Computed values

Task: estimate the HSE06 result for Si on Hf's site next to a vacancy of O in HfO2 [Pca21] (charge +1, spin 1/2, on the O site with 4 Hf at a mean 2.18 Å, about C1 symmetry, nucleus: O with 4 Hf at 2.12 to 2.32 Å, 4.11 Å from the atom with the most spin) (remark: the electron may be partly the host's own).
Answer: isotropic ¹⁷O hyperfine coupling a -6.85 MHz, axial ¹⁷O hyperfine coupling b (A∥ = a + 2b) -2.84 MHz, net spin on the atom (in its Voronoi cell) 0.047 electrons, net s spin on the atom (in its PAW sphere) 0.001 electrons and net p spin on the atom (in its PAW sphere) 0.009 electrons